Task: estimate the r2SCAN meta-GGA result for PdAu7 (space group Fm-3m, no. 225).
Answer: bulk modulus 158 GPa

Q: What does r2SCAN+U give for Y24Cu7FeO48 (space group P-1, no. 2)?
A: The bulk modulus is 151 GPa.

Task: estimate the r2SCAN+rVV10 result for SnAs3 (space group R-3m, no. 166).
Answer: bulk modulus 48 GPa

Q: What does r2SCAN+rVV10 give for Gd2NBr2 (space group P-3m1)?
A: The bulk modulus is 41 GPa.

Q: What does r2SCAN+rVV10 give for MgInGaS4 (space group P4122)?
A: The bulk modulus is 83 GPa.

Task: estimate the r2SCAN meta-GGA result for Bi4Ge5IrO18 (space group Pm, no. 6).
Answer: bulk modulus 52 GPa

Task: estimate the r2SCAN+rVV10 result for Ag2ZnIn2S5 (space group C2221, no. 20).
Answer: bulk modulus 66 GPa

Task: estimate the r2SCAN meta-GGA result for Nb10C7 (space group C2/m).
Answer: bulk modulus 237 GPa